{"compound": "TaNb3N4", "space_group": "Pmm2", "system": "Sb substituting for Nb (site 3 of 3), 16.7% Sb", "method": "r2SCAN meta-GGA", "calculated ε(lowest unoccupied) − ε(highest occupied) [eV]": 0.169}
{"compound": "monoclinic SnGe₄STe₄(010) surface", "space_group": "No. 8", "system": "t_film = 6.3 Å", "method": "WC", "CBM depth below vacuum [eV]": 4.3}
{"compound": "tetragonal SrAl₄", "space_group": "No. 139", "system": "La-for-Sr substitution, 1-in-5 replacement", "method": "revPBE", "remark": "doubtful: it includes the strain energy of another functional's geometry", "substitution energy E_sub [eV]": -0.3}
{"compound": "hexagonal CoPd(112̄0) surface", "space_group": "No. 187", "system": "t_film = 7.9 Å", "method": "DFT (PBEsol)", "average DOS within approximately ±0.2 eV of the Fermi level [states/eV per atom]": 1.202, "spin polarisation near the Fermi level [%]": -79.94, "maximum local spin moment [Bohr magnetons]": 2.057}
{"compound": "rhombohedral Ba₂ScTaS₆(112̄0) surface", "space_group": "No. 148", "system": "t_film = 10.6 Å", "method": "DFT (PBE)", "average nearest-neighbor distance ⟨dNN⟩ [angstrom]": 2.535, "separation of the film's two opposite outermost atomic planes [angstrom]": 9.900, "minimum atomic pair distance r_min [angstrom]": 2.286}
{"compound": "hexagonal SnGe(0001) surface", "space_group": "No. 187", "system": "7.0-Å-thick slab passivated with hydrogen", "method": "DFT-LDA", "film thickness t between the outermost non-hydrogen atom centers [angstrom]": 4.137, "shortest distance between non-H atoms [angstrom]": 2.446}
{"compound": "orthorhombic MgAg₂(001) surface", "space_group": "No. 71", "system": "t_film = 13.3 Å", "method": "EAM (force field)", "surface formation energy [J/m^2]": 1.1}
{"compound": "GeSiO4", "space_group": "Cc", "system": "(010) surface, 4.4 Å film", "method": "DFT (PBE)", "ionization energy [eV]": 8.3}
{"compound": "In3AlN4", "space_group": "P3m1", "system": "(11-20) surface, 8.6 Å film", "method": "PET-MAD-S 1.6 (machine-learned potential)", "surface formation energy [J/m^2]": 1.4}
{"compound": "triclinic Au₄Ag", "space_group": "No. 2", "method": "EAM (force field)", "V/N [Å3/atom]": 17}
{"compound": "orthorhombic PbSn(100) surface", "space_group": "No. 51", "system": "t_film = 4.7 Å", "method": "DFT (PBEsol)", "average DOS within approximately ±0.2 eV of the Fermi level [states/eV per atom]": 0.876}
{"compound": "orthorhombic GdScSi₂(010) surface", "space_group": "No. 38", "system": "t_film = 6.3 Å", "method": "DFT (PBE)", "remark": "doubtful", "average DOS within approximately ±0.2 eV of the Fermi level [states/eV per atom]": 0.961, "spin polarisation near the Fermi level [%]": -19.06}